First-principles data

Q: What does optB88-vdW give for silver ((111) biaxial strain, ε∥ = +3%, ε⊥ = 0)?
A: The theoretical Eg is 0.00 eV.
As measured, unstrained Ag (Fm-3m) has a band gap of 0 eV (a metal, no gap).